r2SCAN gives Na2PdSe2O6 [C2/m] a field gradient Vzz (Na) of 1.27 ×10²¹ V/m², a field gradient's asymmetry (Na) of 0.94, a quadrupole coupling size (Na) of 3.19 MHz, a highest NQR line (Na) of 1.81 MHz, a field gradient Vzz (Se) of -34.8 ×10²¹ V/m² and a field gradient's asymmetry (Se) of 0.08.

r2SCAN gives SnKCsO3 [C2/c] a field gradient Vzz (Cs) of 10.9 ×10²¹ V/m², a field gradient's asymmetry (Cs) of 0.61, a quadrupole coupling size (Cs) of 0.904 MHz, a highest NQR line (Cs) of 0.186 MHz, a field gradient Vzz (K) of 2.26 ×10²¹ V/m² and a field gradient's asymmetry (K) of 0.62.

r2SCAN+rVV10 predicts that Cs6PdSb2 [R-3m] has a field gradient Vzz (Pd) of -12.1 ×10²¹ V/m², a field gradient's asymmetry (Pd) of 0.00, a quadrupole coupling size (Pd) of 193 MHz, a highest NQR line (Pd) of 58.0 MHz, a field gradient Vzz (Sb) of 5.71 ×10²¹ V/m² and a field gradient's asymmetry (Sb) of 0.00.

r2SCAN predicts that PdK2Cl4F2 [I4/mmm] has a field gradient Vzz (K) of -0.45 ×10²¹ V/m², a field gradient's asymmetry (K) of 0.00, a quadrupole coupling size (K) of 0.656 MHz, a highest NQR line (K) of 0.328 MHz, a field gradient Vzz (Cl) of 25.5 ×10²¹ V/m² and a field gradient's asymmetry (Cl) of 0.03.

r2SCAN+rVV10 gives Zn(NO3)2·2H2O [P21/c] a field gradient Vzz (Zn) of -6.09 ×10²¹ V/m², a field gradient's asymmetry (Zn) of 0.11, a quadrupole coupling size (Zn) of 18.0 MHz, a highest NQR line (Zn) of 5.38 MHz, a field gradient Vzz (N) of 0.94 ×10²¹ V/m² and a field gradient's asymmetry (N) of 0.53.

r2SCAN gives PdCoFe2N [P4/mmm] a field gradient Vzz (Fe) of -4.91 ×10²¹ V/m², a field gradient's asymmetry (Fe) of 0.44, a field gradient Vzz (Co) of -3.86 ×10²¹ V/m², a field gradient's asymmetry (Co) of 0.00, a quadrupole coupling size (Co) of 39.2 MHz and a highest NQR line (Co) of 8.40 MHz.

r2SCAN predicts that Sc7GeS5 [Cmcm] has a field gradient Vzz (Ge) of 6.39 ×10²¹ V/m², a field gradient's asymmetry (Ge) of 0.92, a quadrupole coupling size (Ge) of 30.3 MHz and a highest NQR line (Ge) of 4.69 MHz.

r2SCAN gives Ti4Sr3BaO12 [P4/mmm] a field gradient Vzz (Ba) of 1.30 ×10²¹ V/m², a field gradient's asymmetry (Ba) of 0.00, a quadrupole coupling size (Ba) of 7.41 MHz and a highest NQR line (Ba) of 3.71 MHz.

r2SCAN+U predicts that VAsO2 [C2/m] has a field gradient Vzz (V) of -7.49 ×10²¹ V/m², a field gradient's asymmetry (V) of 0.43, a quadrupole coupling size (V) of 9.41 MHz, a highest NQR line (V) of 1.98 MHz, a field gradient Vzz (As) of 28.0 ×10²¹ V/m² and a field gradient's asymmetry (As) of 0.02.

r2SCAN gives Sc5Ga [Cmmm] a field gradient Vzz (Ga) of 1.77 ×10²¹ V/m², a field gradient's asymmetry (Ga) of 0.83, a quadrupole coupling size (Ga) of 7.31 MHz and a highest NQR line (Ga) of 4.05 MHz.

r2SCAN predicts that LaPtZn [P-62m] has a field gradient Vzz (La) of 5.26 ×10²¹ V/m², a field gradient's asymmetry (La) of 0.61, a quadrupole coupling size (La) of 26.2 MHz, a highest NQR line (La) of 5.40 MHz, a field gradient Vzz (Zn) of 3.41 ×10²¹ V/m² and a field gradient's asymmetry (Zn) of 0.00.

r2SCAN gives Ni4CaAs2 [P42/mnm] a field gradient Vzz (Ca) of -1.35 ×10²¹ V/m², a field gradient's asymmetry (Ca) of 0.02, a quadrupole coupling size (Ca) of 1.33 MHz, a highest NQR line (Ca) of 0.286 MHz, a field gradient Vzz (Ni) of -1.65 ×10²¹ V/m² and a field gradient's asymmetry (Ni) of 0.65.

r2SCAN predicts that CrCo2Ir [Ama2] has a field gradient Vzz (Cr) of 2.36 ×10²¹ V/m², a field gradient's asymmetry (Cr) of 0.03, a quadrupole coupling size (Cr) of 8.55 MHz and a highest NQR line (Cr) of 4.27 MHz.

r2SCAN gives Ti8Bi2Sb [C2/m] a field gradient Vzz (Bi) of 8.38 ×10²¹ V/m², a field gradient's asymmetry (Bi) of 0.65, a quadrupole coupling size (Bi) of 85.5 MHz, a highest NQR line (Bi) of 13.8 MHz, a field gradient Vzz (Sb) of -6.82 ×10²¹ V/m² and a field gradient's asymmetry (Sb) of 0.96.

r2SCAN predicts that Ga2Mg4Ba [Cmmm] has a field gradient Vzz (Ba) of 5.19 ×10²¹ V/m², a field gradient's asymmetry (Ba) of 0.03, a quadrupole coupling size (Ba) of 29.6 MHz, a highest NQR line (Ba) of 14.8 MHz, a field gradient Vzz (Ga) of 3.79 ×10²¹ V/m² and a field gradient's asymmetry (Ga) of 0.12.

r2SCAN predicts that NiSi2 [Cmce] has a field gradient Vzz (Ni) of -0.73 ×10²¹ V/m², a field gradient's asymmetry (Ni) of 0.26, a quadrupole coupling size (Ni) of 2.87 MHz and a highest NQR line (Ni) of 1.45 MHz.

r2SCAN+U gives NaCe(CO3)2 [Pmc21] a field gradient Vzz (Na) of 1.19 ×10²¹ V/m², a field gradient's asymmetry (Na) of 0.84, a quadrupole coupling size (Na) of 2.99 MHz and a highest NQR line (Na) of 1.66 MHz.

r2SCAN gives IrRuTi2 [P4/mmm] a field gradient Vzz (Ti) of 0.17 ×10²¹ V/m², a field gradient's asymmetry (Ti) of 0.00, a quadrupole coupling size (Ti) of 1.03 MHz, a highest NQR line (Ti) of 0.221 MHz, a field gradient Vzz (Ru) of 0.52 ×10²¹ V/m² and a field gradient's asymmetry (Ru) of 0.00.

r2SCAN predicts that AlCuNi2 [P4/mmm] has a field gradient Vzz (Ni) of -4.16 ×10²¹ V/m², a field gradient's asymmetry (Ni) of 0.23, a quadrupole coupling size (Ni) of 16.3 MHz, a highest NQR line (Ni) of 8.22 MHz, a field gradient Vzz (Cu) of -2.97 ×10²¹ V/m² and a field gradient's asymmetry (Cu) of 0.00.

r2SCAN gives Pt3Sb2 [Ibam] a field gradient Vzz (Sb) of 13.7 ×10²¹ V/m², a field gradient's asymmetry (Sb) of 0.25, a quadrupole coupling size (Sb) of 180 MHz and a highest NQR line (Sb) of 53.5 MHz.

r2SCAN+U gives Bi25TiO39 [P1] a field gradient Vzz (Ti) of -1.23 ×10²¹ V/m², a field gradient's asymmetry (Ti) of 0.63, a quadrupole coupling size (Ti) of 7.37 MHz and a highest NQR line (Ti) of 1.51 MHz.

r2SCAN+rVV10 predicts that ordered Sr0.5Ca0.5P [P-62m] has a field gradient Vzz (Sr) of -2.90 ×10²¹ V/m², a field gradient's asymmetry (Sr) of 0.35, a quadrupole coupling size (Sr) of 21.4 MHz, a highest NQR line (Sr) of 3.53 MHz, a field gradient Vzz (Ca) of -1.21 ×10²¹ V/m² and a field gradient's asymmetry (Ca) of 0.09.

r2SCAN gives Hf4C3N [Pm-3m] a field gradient Vzz (C) of -0.24 ×10²¹ V/m², a field gradient's asymmetry (C) of 0.00 and a field gradient Vzz (N) of 0.00 ×10²¹ V/m².

r2SCAN gives Sn2Pd2Sr [C2/m] a field gradient Vzz (Sr) of -5.51 ×10²¹ V/m², a field gradient's asymmetry (Sr) of 0.33, a quadrupole coupling size (Sr) of 40.7 MHz, a highest NQR line (Sr) of 6.72 MHz, a field gradient Vzz (Pd) of 5.62 ×10²¹ V/m² and a field gradient's asymmetry (Pd) of 0.86.